Calculated properties

HISS run on uranium iron silicide UFe₄Si₄ [I4/m, No. 87], biaxial ε∥ = +1.2%, (001) plane (remark: not the ground state) finished: near-Fermi-level density of states (DOS, window half-width ≈ 0.2 eV) = 0.188 states/eV per atom, DOS spin polarization near EF = -20.76 %, largest on-site spin moment = 2.018 μB
WC run on TiTaW4 [F-43m] finished: near-Fermi-level density of states (DOS, window half-width ≈ 0.2 eV) = 0.538 states/eV per atom
r2SCAN+SOC run on intermetallic MnIrCoAl [P4/nmm, No. 129] finished: near-Fermi-level density of states (DOS, window half-width ≈ 0.2 eV) = 0.626 states/eV per atom, largest on-site spin moment = 3.348 μB, largest absolute orbital contribution to an atom's magnetic moment = 0.032 μB
r²SCAN run on intermetallic FeCo₃Al₂ [P4/mmm, No. 123], +1% [001] uniaxial strain finished: near-Fermi-level density of states (DOS, window half-width ≈ 0.2 eV) = 0.245 states/eV per atom, DOS spin polarization near EF = 17.53 %, largest on-site spin moment = 3.124 μB
SCAN run on MgCuSTe [P4/mmm, No. 123], P = 1.5 GPa finished: near-Fermi-level density of states (DOS, window half-width ≈ 0.2 eV) = 0.392 states/eV per atom, ⟨vF⟩ = 5.142 10⁵ m/s
AM05 run on intermetallic U₂NiCdSn₂ [P-6m2, No. 187] finished: near-Fermi-level density of states (DOS, window half-width ≈ 0.2 eV) = 1.605 states/eV per atom, DOS spin polarization near EF = 31.54 %, largest on-site spin moment = 1.989 μB
r2SCAN-L run on Zr5Ta [P-62m] finished: near-Fermi-level density of states (DOS, window half-width ≈ 0.2 eV) = 1.322 states/eV per atom
HSE run on C15 TaCr₂ finished: near-Fermi-level density of states (DOS, window half-width ≈ 0.2 eV) = 0.527 states/eV per atom, shear modulus (VRH average) = 57.98 GPa, Hill-averaged Young's modulus = 162.5 GPa, stiffness matrix element C11 = 311.8 GPa, stiffness matrix element C12 = 257.4 GPa, stiffness matrix element C44 = 95.64 GPa
GGA-PBEsol run on In₄NPBi₂ [P3m1, No. 156], P = 4 GPa (remark: doubtful) finished: near-Fermi-level density of states (DOS, window half-width ≈ 0.2 eV) = 0.416 states/eV per atom
GGA-PBEsol run on La3RuSn [Pm-3m], at 4 GPa finished: near-Fermi-level density of states (DOS, window half-width ≈ 0.2 eV) = 0.563 states/eV per atom
r2SCAN-L run on PtCuPTe2 [Cmc21] finished: near-Fermi-level density of states (DOS, window half-width ≈ 0.2 eV) = 0.239 states/eV per atom
GGA-PBEsol run on Hf5ZrSe3 [R3], on the lattice of Hf5ZrS3 finished: near-Fermi-level density of states (DOS, window half-width ≈ 0.2 eV) = 0.277 states/eV per atom, shear modulus (VRH average) = 51.54 GPa, Hill-averaged Young's modulus = 140.5 GPa, stiffness matrix element C11 = 216.7 GPa, stiffness matrix element C12 = 122.1 GPa, stiffness matrix element C13 = 154.5 GPa